DFT results

With DFT-PBEsol, we obtain for Mg5Rh4In (space group P4/mmm) a mean density of states in a window of roughly ±0.4 eV centred on EF of 0.559 states/eV per atom.

With DFT-HSE06, we obtain for a C-on-O substitution (next to 1 Ta) in cubic Ba4CaTa3O12 (space group Im-3m) (8.33% C) a mean density of states in a window of roughly ±0.4 eV centred on EF of 0.131 states/eV per atom.

With DFT-HSE06, we obtain for the (1 1 0) face of tetragonal Ti3TaCoAl5 (space group P4mm) (4.0 Å film) a computed bandgap energy of 0.00 eV.

With WC, we obtain for the (1 0 0) face of monoclinic RhPt8Pd2 (space group C2/m) (20.3 Å film) a workfunction of 5.06 eV.

With MVS, we obtain for monoclinic Mg2Ga2AlVS6Se2 (space group Cm) a net magnetization of 0.14 Bohr magnetons per atom.

Calculations on tetragonal Zr2MnCu (space group P4/mmm) with PET-OMat-S (machine-learned potential) yield a lowest ω_opt(Γ) (< 0 if imaginary) of 93.79 1/cm.

Calculations on the (11-20) face of trigonal KGeO6I (space group P312) (5.0 Å film) with DFT (LDA) yield an electron affinity of 4.81 eV.

With DFT-r2SCAN, we obtain for a film with its surfaces parallel to the (010) planes of Ba4Ag2N (about 12 Å thick (on the ordered crystal's own axes), with Pb for the outermost Ba) a workfunction of 2.90 eV.